crystal, symmetry, system, functional, remark, result
α-cristobalite SiO₂ cut along the (101) plane and hydroxylated to 4.9 Q³ Si–OH groups per nm², -, "etch step (*CH2)Si(CH3)3 + HCl(g) → *CH3 + SiCl(CH3)3(g) (HCl breaking the last Si-C back bond), periodic slab with a lateral area of 1.63 nm²", transition-state theory on r²SCAN+rVV10, this method missed its lab check on barriers, "log10 of the rate of crossing the barrier in s⁻¹ (from the gas at 1 Torr, per free site, 25 °C) -9.9; log10 of the rate of crossing the barrier in s⁻¹ (from the gas at 1 Torr, per free site, 250 °C) -4.7; log10 of the rate of crossing the barrier in s⁻¹ (from the gas at 1 Torr, per free site, 600 °C) -2.0; log10 of the rate constant of crossing the barrier in s⁻¹ (from the adsorbed state, 25 °C) -4.3; log10 of the rate constant of crossing the barrier in s⁻¹ (from the adsorbed state, 250 °C) 2.8; log10 of the rate constant of crossing the barrier in s⁻¹ (from the adsorbed state, 600 °C) 6.6"
diffusion of the pair of substitutional Mo and a vacancy on Al sites along the Σ5 (310)[001] symmetric tilt grain boundary in L12 Al3Sc, -, -, GGA-PBEsol, not checked against measurements, "migration barrier (along [001]) 2.72 eV; migration barrier (along [1-30]) 4.11 eV; migration barrier in the easiest direction minus the bulk's 0.76 eV; migration barrier in the easiest direction minus the bulk's, plus the segregation energy -1.76 eV"
a-In-Zn-O (cation ratio In:Zn = 1:5), -, "Zn atom (bonded to 4 O; 3.83 Å from the defect) at interstitial H (charge -1; as a hydroxyl; nearest metals Zn at 2.3 Å, Zn at 2.3 Å, Zn at 2.6 Å, In at 2.6 Å and In at 2.6 Å)", r²SCAN, "not checked against measurements; a learned potential made the glass; metals trap two of the electrons, and in HSE06 such forms are almost never as stable as charge +1; without the cell's charged background, about 0.2 eV higher per unit of positive charge; with the core hole its sign may differ", initial-state Zn 1s binding-energy shift (relative to its element's mean in the defect-free film) -0.10 eV; initial-state Zn 1s binding-energy shift (relative to the same atom without the defect) 0.08 eV
pristine TiN(100), -, "C atom (in CO; bonded to O, and to Ti of the surface) of the adsorbed product of the step CoCp(CO)2 → Co(C5H5)(CO)* + CO*, θ = 0.86 nm⁻²", RPBE ΔSCF on r²SCAN+rVV10 geometries, "its lab check passed, but had no case like this; the product may have lower forms", "core-level C 1s binding energy (from the Fermi level, calibrated to one measured line) 285.71 eV"
Re, P63/mmc, "in shear on (0001) along [1-100], other stresses relaxed", r²SCAN, "in r2SCAN the structure is unstable, or nearly so, even before it's strained", strain energy (at 1.4% shear strain) 1.5 meV/atom; strain energy (at 3.5% shear strain) 9.2 meV/atom; strain energy (at 5.2% shear strain) 20.1 meV/atom; strain energy (at 6.1% shear strain) 26.8 meV/atom; strain energy (at 7% shear strain) 34.4 meV/atom; strain energy (at 7.9% shear strain) 42.5 meV/atom
"bare tetragonal SrTiO3(001), TiO2-ended", -, "ordered monolayer of the amine C6H7N (R-NH2 → RNH2*, R = phenyl), coverage 4.95 molecules nm⁻², 3 per surface cell", rev-vdW-DF2, this kind of calculation missed its lab check; such tilts were far too large; not every molecule is bonded to the surface, mean tilt of the tails from the surface normal 38.3 degrees
diamond cubic Si, Fd-3m, "Pt on Si's site next to Te on Si's site, net spin 1 μB at charge +1 and 0 μB at charge 0", DD-r²SCAN, "the spin is unsure; from an extrapolated curve; such barriers missed their lab check, and real ones can be far lower", classical capture barrier from the configuration-coordinate curves (hole capture at charge 0) 0.36 eV
hydrogen interstitial (H_i) in amorphous In-Sn oxide with In:Sn = 1:1, -, mean across sites, HSE, a learned potential made the glass; not checked against measurements; in r2SCAN it would probably ionise first at some sites; a larger cell would probably lower r2SCAN's barrier at some sites, "lowest single-hop barrier (charge -1, H moves among the metals) 0.82 eV"
atomic H adsorbed on Si-terminated CoSi2(111) precovered with 8.1 H per nm², -, 1.49 nm² cell, rev-vdW-DF2, the layer has a lower arrangement that the search missed, net Bader charge on the adsorbate -0.42 e; work function change on adsorption 0.20 eV; highest harmonic wavenumber of the adsorbate 1496 cm-1
BN, F-43m, K on B's site, r²SCAN, -, "distance from the K atom to its nearest neighbour, N (charge +2) 1.92 Å; displacement of the K atom from the lattice site (charge +2) 0.25 Å; distance from the K atom to its nearest neighbour, N (charge +1) 1.99 Å; displacement of the K atom from the lattice site (charge +1) 0.04 Å; distance from the K atom to its nearest neighbour, N (charge -1) 1.92 Å; displacement of the K atom from the lattice site (charge -1) 0.30 Å"
cleavage of the Si–Br bond in Si(SiH₃)₃–Br (a cluster model of halogen-etched silicon) by HF in aqueous solution, -, "microsolvated by 4 extra waters, 1 mol/L etchant, associative route", B3LYP-D4/C-PCM, "this method missed its lab check; rough, as its top isn't a saddle", Gibbs energy rise at 25 °C (between the two points that set ωB97M-V's barrier) 37.7 kJ/mol
gaseous Te(CF3)Cl, -, name: chloro(trifluoromethyl)tellurium, binary-encounter-Bethe (BEB) theory on G0W0 levels//ωB97X-D3(BJ), not checked against measurements, electron energy at the peak of the ionization cross section 81 eV
tetragonal (P42/nmc) Hf0.25Zr0.75O2 with Mg on 3.12% of the cation sites and compensating vacancies on 1.56% of the O sites, -, "stress-free, one quasi-random Zr24Hf7MgO63 cell", r²SCAN+rVV10, -, mean Born effective charge of Mg 2.31 e; mean Born effective charge of Zr 5.39 e; mean Born effective charge of Hf 5.30 e; mean Born effective charge of O -2.68 e
decomposition step of surface-bound cyclic C(CH₃)CH(O)CHCHCH to cyclic C(CH₃)CH(O)CHCCH plus adsorbed H on Ir(100), -, -, harmonic transition-state theory on optB88-vdW//rev-vdW-DF2, the same calculation in rev-vdW-DF2 missed its lab check on barriers, "log10 of the forward rate constant in s⁻¹ (200 °C) 4.8; log10 of the forward rate constant in s⁻¹ (300 °C) 6.3; log10 of the forward rate constant in s⁻¹ (400 °C) 7.4; log10 of the backward rate constant in s⁻¹ (300 °C, per site at unit coverages) 7.9"
ferroelectric LiTaO3, R3c, Pt on Ta's site, HSE, a charge may not be stable, emission width at 300 K (electron capture at charge 0) 0.68 eV
decomposition of Al(CH₃)₂Cl* to Al(CH₃)₂* + Cl* over Al/Ir-terminated IrAl(110) in the presence of coadsorbed PF₃ (2.9 nm⁻²), -, simulation cell of 1.02 nm² in the surface plane, harmonic transition-state theory on r²SCAN+rVV10//rev-vdW-DF2, "the same calculation in rev-vdW-DF2 missed its lab check on clean surfaces' barriers; a bond is so stretched that an adsorbate may be little more than its pieces; it may split as it lands; no saddle was found on the path; may be too fast, as any rise to the separated fragments isn't counted", log10 of the forward rate constant in s⁻¹ (200 °C) 8.6; log10 of the forward rate constant in s⁻¹ (300 °C) 9.5; log10 of the forward rate constant in s⁻¹ (400 °C) 10.2
MgF2(110), -, "ligand transfer F* + B(CH3)3 → CH3* + BF(CH3)2, which hands CH3 to a top Mg atom (originally bonded to 5 F), 1.58 nm² cell", rev-vdW-DF2//r²SCAN+rVV10, not checked against measurements; the product has a lower form, reaction energy (from the separated reactants to the separated products) 2.30 eV; desorption energy of the gaseous product 0.98 eV
GaF₃(s), R-3c, etch reaction GaF3(s) + 2 CF3COOH(g) → GaF(CF3COO)2(g) + 2 HF(g), r²SCAN+rVV10, -, overall reaction energy per atom removed 2.49 eV
Si interstitial near the SiO₂/Si₃N₄ interface, -, "1.8 Å into the amorphous SiO2 from interface 1, bonded to 1 N + 2 O + 1 Si at charge +2, bonded to 2 O + 2 Si at charge 0", TASK, one site in one model; a metastable level in HSE06; includes a wider rearrangement of the stack; the defect moves or rebonds away from this site; not converged with the cell's size; the same calculation in HSE06 missed its lab check, transition level above valence band of amorphous Si3N4 (+2/+1) 1.66 eV
cleavage of the Mo–O bond by aqueous HF₂⁻ in the MoO₂(OH)-OMoO₂OH cluster model of MoO₃, -, "microsolvated with 1 extra explicit H₂O, c(etchant) = 1 mol L⁻¹, new group adds to the metal first", ωB97M-V/SMD//B3LYP-D4, "this method missed its lab check; includes the metal's uptake of water; the metal may hold too few waters; with so few waters the separated reactants lie too high, so the etchant seems too reactive; forms with a further bridge, which can be much lower, were left out", "Gibbs energy of the reactant complex relative to the separated reactants (25 °C) -8.9 kJ/mol; Gibbs energy of the first transition state relative to the separated reactants (Mo-F forms and H transfer, 25 °C) 4.2 kJ/mol; Gibbs energy of the first intermediate relative to the separated reactants (with the bond whole and a new group other than water on the metal, 25 °C) -35.6 kJ/mol; Gibbs energy of the second transition state relative to the separated reactants (Mo-F forms and H transfer, 25 °C) -23.7 kJ/mol; Gibbs energy of the second intermediate relative to the separated reactants (with the bond whole and a new group other than water on the metal, 25 °C) -46.9 kJ/mol; Gibbs energy of the third transition state relative to the separated reactants (Mo-O breaks and H transfer, 25 °C) -14.4 kJ/mol"
non-crystalline In–Ga–Zn oxide with [In]:[Ga]:[Zn] = 1:1:4, -, "Ga atom (neighbours O at 1.85, 1.87 and 1.89 Å; nearest metal Zn at 2.87 Å; 1.76 Å from the defect) with the most spin in its sphere at an O vacancy with one H 2.5 Å away (charge 0; as H on metal; the missing O was bonded to 1 In, 1 Ga and 2 Zn; the metals nearest to the vacant site are Ga at 1.8 Å, Zn at 2.1 Å, In at 2.4 Å, Zn at 2.5 Å and Ga at 3.3 Å)", r²SCAN, not checked against measurements; a learned potential made the glass; this method's Ga and In couplings were 30 to 70% too small in two measured radicals; the isotropic part lacks core polarization; this form is never the stable one in HSE06, isotropic ⁶⁹Ga hyperfine coupling 1721 MHz; principal ⁶⁹Ga hyperfine value (smallest in size) 1651 MHz; principal ⁶⁹Ga hyperfine value (middle in size) 1653 MHz; principal ⁶⁹Ga hyperfine value (largest in size) 1859 MHz
3-atom Nb cluster on the Rh(111) surface, -, "most stable structure located, not reacted with the substrate", RPBE, the same calculation in r2SCAN+rVV10 missed its lab check, binding energy per atom against isolated adatoms (positive if bound) -0.23 eV; energy to detach one atom as an isolated adatom -0.34 eV; energy per atom relative to the bulk metal 0.24 eV; binding energy per atom against free atoms (positive if bound) 6.14 eV
non-crystalline In–Ga–Zn oxide with [In]:[Ga]:[Zn] = 2:1:1, -, "O atom (neighbours Ga at 1.84 Å (which has 4 O), Ga at 1.90 Å (4 O), In at 2.14 Å (5 O); 2.1 Å from the defect) at an O vacancy (charge +2; the missing O was bonded to 1 In, 2 Ga and 1 Zn; nearest metals In at 1.9 Å, Ga at 2.2 Å, Zn at 2.2 Å, Ga at 2.3 Å and Zn at 2.9 Å)", HSE06 on r²SCAN geometries, such values missed their lab check; a learned potential made the glass, quadrupole coupling C_Q of ¹⁷O 3.99 MHz; field-gradient asymmetry η 0.45
2H-WS₂ (P63/mmc) substitutionally doped with selenium to 7.7×10²⁰ cm⁻³ (2.08% of the sulfur sites), -, "layered crystal in bulk form, neutral dopant superlattice, r2SCAN+rVV10 cell parameters of the undoped host, SOC excluded", TASK on r²SCAN+rVV10 geometries, not checked against measurements, "band velocity relative to the undoped band's (corrected for the array's band folding, conduction band, at the level that one electron per dopant would reach) 1; spectral weight kept by the unfolded band (conduction band, at the level that one electron per dopant would reach) 97 %; share of the band on Se (conduction band, at the level that one electron per dopant would reach) 0.7 %; share of the band on the replaced atom before doping (conduction band, at the level that one electron per dopant would reach) 0.5 %"